{"formula": "the gas-phase dissociative ionization e⁻ + InMe(NMe2)2 → InMe(NMe2) + NMe2⁺ (rearranged) + 2 e⁻", "xc": "B2GP-PLYP-D3(BJ)//ωB97X-D3(BJ)", "remark": "not checked against measurements", "thermodynamic threshold energy at 0 K [eV]": 8.23}
{"formula": "the gas-phase dissociative electron attachment e⁻ + CoCp(thf) → Co(thf)⁻ (as loosely held pieces) + Cp", "case": "thf: tetrahydrofuran", "xc": "PBE0-D3(BJ)//ωB97X-D3(BJ)", "remark": "not checked against measurements", "thermodynamic threshold energy at 0 K [eV]": 2.70}
{"formula": "the gas-phase dissociative ionization e⁻ + MnCp(CO)2(PH3) → MnCp(CO)2⁺ + PH3 + 2 e⁻", "xc": "PBE0-D3(BJ)//ωB97X-D3(BJ)", "remark": "not checked against measurements; the double hybrid and the other functionals disagree; a ground state's spin is unsure", "thermodynamic threshold energy at 0 K [eV]": 8.19}
{"formula": "gas-phase ion-pair formation e⁻ + YCl2(NEt2) → YCl(NEt2)⁺ (rearranged) + Cl⁻ + e⁻", "xc": "B2GP-PLYP-D3(BJ)//ωB97X-D3(BJ)", "remark": "not checked against measurements", "thermodynamic threshold energy at 0 K [eV]": 7.37}
{"formula": "gas-phase dissociative electron attachment e⁻ + ScH(NEtMe)2 → ScH(NEtMe) + NEtMe⁻", "xc": "B2GP-PLYP-D3(BJ)//ωB97X-D3(BJ)", "remark": "not checked against measurements", "thermodynamic threshold energy at 0 K [eV]": 3.35}
{"formula": "the gas-phase dissociative ionization e⁻ + SeCl(NiPr2) → SeCl⁺ + NiPr2 + 2 e⁻", "xc": "PBE0-D3(BJ)//ωB97X-D3(BJ)", "remark": "not checked against measurements", "thermodynamic threshold energy at 0 K [eV]": 11.56}
{"formula": "the gas-phase dissociative electron attachment e⁻ + TiF4(NH3) → TiF3(NH3)⁻ (as loosely held pieces) + F", "xc": "CCSD(T)//ωB97X-D3(BJ)", "remark": "not checked against measurements; a ground state's spin is unsure", "thermodynamic threshold energy at 0 K [eV]": 5.38}
{"formula": "gas-phase dissociative electron attachment e⁻ + ZnCl2(NHMe2) → ZnCl(NHMe2) + Cl⁻", "xc": "CCSD(T)//ωB97X-D3(BJ)", "remark": "not checked against measurements", "thermodynamic threshold energy at 0 K [eV]": 1.21}
{"formula": "gas-phase dissociative electron attachment e⁻ + Al(OH)(Me-amd)2 → Al(Me-amd)2⁻ (rearranged) + OH", "case": "Me-amd: N,N'-dimethylacetamidinato", "xc": "ωB97M-V//ωB97X-D3(BJ)", "remark": "not checked against measurements", "thermodynamic threshold energy at 0 K [eV]": 5.36}
{"formula": "gas-phase dissociative ionization e⁻ + ScEt2(OH) → ScEt2 + OH⁺ + 2 e⁻", "xc": "B2GP-PLYP-D3(BJ)//ωB97X-D3(BJ)", "remark": "not checked against measurements", "thermodynamic threshold energy at 0 K [eV]": 18.66}
{"formula": "gas-phase dissociative ionization e⁻ + BMe2(tBu) → BMe2⁺ + tBu + 2 e⁻", "xc": "ωB97M-V//ωB97X-D3(BJ)", "remark": "not checked against measurements", "thermodynamic threshold energy at 0 K [eV]": 9.89}
{"formula": "gas-phase dissociative electron ionization of ScCl₃(py) with loss of Cl⁺, leaving neutral ScCl₂(py) and 2 outgoing electrons", "case": "py: pyridine", "xc": "B2GP-PLYP-D3(BJ)//ωB97X-D3(BJ)", "remark": "not checked against measurements", "thermodynamic threshold energy at 0 K [eV]": 18.25}
{"formula": "gas-phase dissociative ionization e⁻ + SbMe2(NHtBu) → SbMe(NHtBu)⁺ + CH3 + 2 e⁻", "xc": "ωB97M-V//ωB97X-D3(BJ)", "remark": "not checked against measurements", "thermodynamic threshold energy at 0 K [eV]": 8.82}
{"formula": "gas-phase dissociative ionization e⁻ + P(NEt2)2(OH) → P(NEt2)(OH)⁺ + NEt2 + 2 e⁻", "xc": "r2SCAN-D4//ωB97X-D3(BJ)", "remark": "not checked against measurements", "thermodynamic threshold energy at 0 K [eV]": 8.53}
{"formula": "gas-phase dissociative electron attachment e⁻ + Se(NEt2)(OH) → Se(OH)⁻ + NEt2", "xc": "ωB97M-V//ωB97X-D3(BJ)", "remark": "not checked against measurements", "thermodynamic threshold energy at 0 K [eV]": 0.47}
{"formula": "gas-phase dissociative ionization e⁻ + YCl2(NMe2) → YCl2 + NMe2⁺ (rearranged) + 2 e⁻", "xc": "ωB97M-V//ωB97X-D3(BJ)", "remark": "not checked against measurements", "thermodynamic threshold energy at 0 K [eV]": 9.56}
{"formula": "gas-phase dissociative ionization e⁻ + Si(CH2SiMe3)F3 → Si(CH2SiMe3)F2⁺ (rearranged) + F + 2 e⁻", "xc": "CCSD(T)//ωB97X-D3(BJ)", "remark": "not checked against measurements", "thermodynamic threshold energy at 0 K [eV]": 12.68}
{"formula": "the gas-phase dissociative ionization e⁻ + SeMe(NEt2) → Se(NEt2) + CH3⁺ + 2 e⁻", "xc": "ωB97M-V//ωB97X-D3(BJ)", "remark": "not checked against measurements", "thermodynamic threshold energy at 0 K [eV]": 11.94}
{"formula": "gas-phase dissociative ionization GeH₃(hmds) + e⁻ → GeH₃ + hmds⁺ (rearranged) + 2 e⁻", "case": "hmds: bis(trimethylsilyl)amido", "xc": "ωB97M-V//ωB97X-D3(BJ)", "remark": "not checked against measurements", "thermodynamic threshold energy at 0 K [eV]": 9.34}
{"formula": "gas-phase dissociative electron attachment e⁻ + Ti(tBu)(OMe)3 → Ti(OMe)3⁻ + tBu", "xc": "r2SCAN-D4//ωB97X-D3(BJ)", "remark": "not checked against measurements", "thermodynamic threshold energy at 0 K [eV]": 2.08}
{"formula": "gas-phase dissociative electron attachment e⁻ + AsCl2(OiPr) → AsCl(OiPr) + Cl⁻", "xc": "r2SCAN-D4//ωB97X-D3(BJ)", "remark": "not checked against measurements", "thermodynamic threshold energy at 0 K [eV]": -0.16}
{"formula": "the gas-phase dissociative electron attachment e⁻ + TiEt4 → TiEt3 + C2H5⁻", "xc": "B2GP-PLYP-D3(BJ)//ωB97X-D3(BJ)", "remark": "not checked against measurements", "thermodynamic threshold energy at 0 K [eV]": 3.03}
{"formula": "the gas-phase ion-pair formation e⁻ + TaF4(NiPr2) → TaF3(NiPr2)⁺ (rearranged) + F⁻ + e⁻", "xc": "ωB97M-V//ωB97X-D3(BJ)", "remark": "not checked against measurements", "thermodynamic threshold energy at 0 K [eV]": 8.79}
{"formula": "gas-phase ion-pair formation e⁻ + NbCl4(NHMe) → NbCl3(NHMe)⁺ + Cl⁻ + e⁻", "xc": "CCSD(T)//ωB97X-D3(BJ)", "remark": "not checked against measurements; some of this molecule's thresholds have a large triples correction", "thermodynamic threshold energy at 0 K [eV]": 6.72}